compound, case, method, remark, result
a-SiO2 (4.1 Si-CH3/nm²), "C atom (in a molecule with no bond to the surface; bonded to H, 2 C and Hf; one of 8 alike) of intact adsorbed Hf(MeCp)2Me(OMe), 0.69 nm⁻² coverage", r²SCAN ΔSCF on r²SCAN+rVV10 geometries, "not checked against measurements; one small patch, and a learned potential made the glass", "core-level C 1s binding-energy shift (relative to C bonded to H, 2 C and Hf in gaseous Hf(MeCp)2Me(OMe), 1.42, 1.42 and 2.50 Å from its heavy neighbours) -0.92 eV; initial-state part of the C 1s shift (relative to C bonded to H, 2 C and Hf in gaseous Hf(MeCp)2Me(OMe), 1.42, 1.42 and 2.50 Å from its heavy neighbours) -0.25 eV; final-state (screening) part of the C 1s shift (relative to C bonded to H, 2 C and Hf in gaseous Hf(MeCp)2Me(OMe), 1.42, 1.42 and 2.50 Å from its heavy neighbours) -0.67 eV"
HCl* → Cl* + H* on Ru/Si-terminated CsCl-type RuSi(110), -, harmonic transition-state theory on rev-vdW-DF2, this method missed its lab check on barriers, log10 k_fwd (s⁻¹) at 200 °C 12.4; log10 k_fwd (s⁻¹) at 300 °C 12.4; log10 k_fwd (s⁻¹) at 400 °C 12.3; log10 of the backward rate constant in site⁻¹ s⁻¹ at 300 °C and unit coverages 6.3; log10 of the reactive sticking coefficient at 300 °C -0.2